Calculated properties

With r2SCAN+rVV10 shifted to the HSE06 gap, we obtain for ordered Cs$_{1.5}$Na$_{0.5}$Te (space group Ibam) a refractive index at 589 nm (along a) of 2.20, a refractive index at 589 nm (along b) of 2.15 and a refractive index at 589 nm (along c) of 2.13. With r2SCAN+rVV10, we obtain for C2H9N4NaO3S (space group P-1) an elastic constant (C45) of -0.7 GPa, an elastic constant (C46) of -1.0 GPa and an elastic constant (C56) of -0.1 GPa. Calculations on K$_2$Cu$_2$GeBr$_6$ (space group C2/m) with r2SCAN+rVV10 shifted to the HSE06 gap yield a calculated onset above band gap of 0.22 eV, an onset of direct absorption at 10 per μm of 3.11 eV, a direct absorption at 589 nm of 0.00 per μm and an efficiency of an ideal solar cell 0.5 μm thick by direct absorption of 7.4 %. Calculations on CaLaNS (space group R3m) with DFT (r2SCAN) yield an elastic constant (C11) of 136 GPa, an elastic constant (C12) of 71.6 GPa, an elastic constant (C13) of 49.4 GPa, an elastic constant (C33) of 146 GPa, an elastic constant (C44) of 46.8 GPa and an elastic constant (C14) of -8.1 GPa.